Compound, Space group, Method, Calculated energy gap [eV]
calcium hafnium titanium oxide Ca4Hf3TiO11, "Pm, monoclinic", r²SCAN+rVV10, 0.00
Li3MgRe2Pd18 intermetallic, "I4mm, tetragonal", N12, 0.00